DFT results

We ran r2SCAN on CaAuZn in Imm2 and found that its Re(ε) at 633 nm is -7.4 and its imaginary part of the dielectric function at 633 nm is 16.

We ran r2SCAN on VRh5Pt6 in Immm and found that its plasma frequency ω_p is 4.48 eV, its square root of the mean-square Fermi velocity is 3.03 ×10⁵ m/s, its product of resistivity and mean free path is 8.23 ×10⁻¹⁶ Ω m², its minimum unscreened plasma frequency is 4.22 eV, its maximum plasma energy ħω_p is 4.90 eV and its best-axis ρλ is 6.95 ×10⁻¹⁶ Ω m².

We ran r²SCAN+rVV10 shifted to the HSE06 gap on AuVO4 in Cc and found that its real part of the refractive index for E ∥ b at 589 nm is 2.06, its refractive index at 589 nm at 30° to the c axis is 2.18 and its RI at 589 nm (vibration direction 13° from a) is 2.71.

We ran r2SCAN on Y2NiCu3Al4 in P-4m2 and found that its C_abs/V of a small sphere in water (400–700 nm) is 26 μm²/μm³ and its C_abs/V of a small sphere in water (700–1350 nm) is 4.6 μm²/μm³.

When C14H15ClN2O2S in P-1 is calculated with r²SCAN+rVV10 shifted to the HSE06 gap, the direct absorption onset at α = 1 μm⁻¹ is 3.86 eV, the calculated absorption onset energy minus bandgap is 0.09 eV, the direct absorption onset at α = 10 μm⁻¹ is 3.87 eV, the α_dir(589 nm) is 0.00 per μm and the ideal solar conversion efficiency of a 0.5 micron thick PV cell without phonon-assisted absorption is 0.1 %.

When LaRu2Ga2 in I4/mmm is calculated with r2SCAN, the unscreened Drude ħω_p is 3.62 eV, the unscreened plasma energy (minimum over polarisation directions) is 3.30 eV, the first (lowest) plasmon energy is 13.66 eV, the solar-weighted absorptance of an optically thick sample is 45 %, the visible light transmittance of a 10 nm film is 26 % and the hyperbolic bandwidth is 0.00 eV.

When GdNpPO in Pmc21 is calculated with r2SCAN, the calculated E_gap is 0.2 eV.

When IrCu3 in R-3m is calculated with r2SCAN, the Ir 5d projected DOS at the Fermi level (states/eV per Ir atom) is 1.20 and the Cu 3d projected DOS at the Fermi level (states/eV per Cu atom) is 0.13.